Computed values

transition-state theory on optB88-vdW//r2SCAN+rVV10 run on non-crystalline SiO2 with 4.1 surface OH groups per square nanometer, methoxo(methyl)bis(methylcyclopentadienyl)hafnium adsorbed on a full inhibitor layer of acetic acid (bound by AcOH + OH* → C2H3O2* + H2O; 3.4 per nm²), 1.45 nm² cell, gas at 10 Pa (remark: not checked against measurements; one patch of a glass that a learned potential made; the slab has a lower form; with estimated vibrations) finished: log10 of the equilibrium fractional coverage by the intact molecule, ignoring reactions (250 °C) = -4.9
RPBE on rescaled r2SCAN geometries run on cubic molybdenum [Im-3m], interstitial N paired with interstitial O, 108-site supercell, 2.52 Å apart, sharing 2 host neighbours, N beside 6 Mo, O beside 4 Mo (remark: not checked against measurements; the interaction reaches far, so further shells and periodic images may matter) finished: binding energy (positive if they attract) = 0.558 eV
ωB97X-D3(BJ) run on gaseous c-C2H4O⁺, doublet, cation of: ethylene oxide finished: zero-point energy = 1.494 eV, lowest harmonic wavenumber = 564 cm-1, highest harmonic wavenumber = 3202 cm-1
CCSD(T)//ωB97X-D3(BJ) run on NbH4 + H⁻ channel of DEA to gaseous NbH5 (remark: not checked against measurements) finished: thermochemical threshold energy at 0 K = 1.67 eV
ωB97M-V//ωB97X-D3(BJ) run on gaseous Ru(MeCp), name: (methylcyclopentadienyl)ruthenium (remark: not checked against measurements) finished: adiabatic ionization energy = 5.55 eV, vertical electron affinity = 0.32 eV
DFT-LDA run on perovskite-phase NdAlO3, stress-free, space group R-3c, pseudocubic axes a ≤ b ≤ c, single domain at 0 K and fixed strain (remark: not checked against measurements; functionals give different space groups) finished: permittivity between fields of ±1 MV/cm (along c) = 22.6, polarization induced by 1 MV/cm (along c) = 1.92 μC/cm², energy density stored at 1 MV/cm (along c) = 0.96 J/cm³
r2SCAN meta-GGA run on amorphous indium zinc oxide with an atomic In:Zn ratio of 1:5, In atom (bonded to 6 O at 2.12 to 2.27 Å), defect-free, quenched sample 2 (remark: such values missed their lab check, which had only other elements; a learned potential made the glass) finished: quadrupole coupling C_Q of ¹¹⁵In = 90 MHz, field-gradient asymmetry η = 0.57
r2SCAN+rVV10 run on monoclinic (P21/c) ZrO2 with Gd on 12.5% and Ti on 6.25% of cation sites and compensating vacancies on 3.12% of O sites, stress-free, one quasi-random Zr26Gd4Ti2O62 cell finished: mean Born effective charge of Gd = 4.06 e, mean Born effective charge of Zr = 5.25 e, mean Born effective charge of Ti = 4.89 e, mean Born effective charge of O = -2.62 e
harmonic transition-state theory on optB88-vdW//rev-vdW-DF2 run on the reaction Si2Cl6* → SiCl2SiCl3* + Cl* on Ni/Si-terminated NiSi(111) (remark: the same calculation in rev-vdW-DF2 missed its lab check on barriers) finished: log10 of the forward rate constant in s⁻¹ (200 °C) = 7.7, log10 of the forward rate constant in s⁻¹ (300 °C) = 8.5, log10 of the forward rate constant in s⁻¹ (400 °C) = 9.1, log10 of the backward rate constant in s⁻¹ (300 °C, per site at unit coverages) = -5.5, log10 of the reaction probability per collision from the gas (300 °C) = -2.7
LAK ΔSCF on r2SCAN geometries run on amorphous In-Ga-Zn oxide (In:Ga:Zn = 1:3:2), Ga atom (neighbours O at 1.84, 1.92, 1.96 and 1.99 Å; H at 1.80 Å; nearest metal Zn at 2.87 Å; 1.8 Å from the defect) at an O vacancy holding one H (charge +1; as H on metal; the missing O was bonded to 2 In and 1 Ga; nearest metals Ga at 1.8 Å, In at 2.1 Å, In at 2.2 Å, Ga at 3.1 Å and Ga at 3.2 Å) (remark: not checked against measurements; a learned potential made the glass; without the cell's charged background, about 0.2 eV higher per unit of positive charge) finished: core-level Ga 2p binding-energy shift (relative to its element's mean in the defect-free film) = 0.80 eV
r2SCAN+rVV10 run on wurtzite-structure AlN containing 8.33 at.% zinc and 8.33 at.% zirconium relative to total cations, (0001) film at +3% biaxial strain, one quasi-random Al40Zn4Zr4N48 cell, single domain (remark: this method missed its lab check) finished: piezoelectric constant d33,f of a clamped film (along its normal) = 10.55 pm/V
r2SCAN meta-GGA run on cubic ruthenium monoaluminide [Pm-3m], in tension along [100], other stresses relaxed finished: volume change (at 1% tensile strain) = 0.4 %, volume change (at 2.5% tensile strain) = 0.9 %, volume change (at 5% tensile strain) = 1.9 %, volume change (at 7.5% tensile strain) = 2.9 %, volume change (at 10% tensile strain) = 4.0 %, volume change (at 12.5% tensile strain) = 5.0 %
r2SCAN+rVV10 run on cubic-derived (Fm-3m) ZrO2 (110) film with 3 layers of metal ions and vacuum on both sides, bare, held to its symmetry (remark: not checked against measurements; keeps its phase only while its symmetry is held) finished: surface energy (mean of both faces) = 2.05 J/m², energy relative to the bulk monoclinic (P21/c) phase = 1694.6 meV per cation, energy above the lowest structure found for this film = 322 meV per cation, magnitude of the difference between its faces' vacuum levels = 0.00 eV
PBEsol on HSE06 geometries run on 4H-carborundum, Mg atom occupying a Si lattice site, 4H polytype, charge -1, spin 1/2, on the quasi-cubic site of Si, about Cs symmetry, nucleus: Si with 4 C at 1.85 to 1.89 Å, 1.85 Å from the atom with the most spin, mean of 2 alike (remark: a mean over unlike nuclei or directions; the isotropic part lacks core polarization) finished: isotropic ²⁹Si hyperfine coupling a = 16.7 MHz, axial ²⁹Si hyperfine coupling b (A∥ = a + 2b) = 0.35 MHz
PBEsol + dilute-defect thermodynamics run on cubic cobalt disilicide [Fm-3m], Si self-interstitial, having pushed one Co off its site (remark: not checked against measurements) finished: effective formation energy at low temperature (stoichiometric crystal) = 1.26 eV
r2SCAN+rVV10 run on a free-standing (001) film of 2 cation layers cut from α-PbO2-type (Pbcn) GeO2, indexed on a 4.3 × 5.3 × 4.8 Å cell, bare (remark: this method missed its lab check; the film left that phase as it relaxed, and what it became depends on the search) finished: change from the bulk in the spacing between cation layers 1 and 2 (counted from the surface, mean of both faces) = -9.0 %